Simulation summary

Compound & Theory & Result \\
\hline
O-doped Ru (11-22) GB (interstitial site 2) & PET-MAD (a learned potential, grain ang: 16, relaxed ang: 11) & ΔE_seg per defect -0.21 eV; GB excess volume 0.431 Å \\
2-fold supercell of the copper Σ9(221) boundary with sulfur replacing the host atom at the spacious site & r2SCAN & ΔE_seg per defect -0.63 eV; grain boundary excess energy 0.61 J m-2; GB excess volume 0.597 Å \\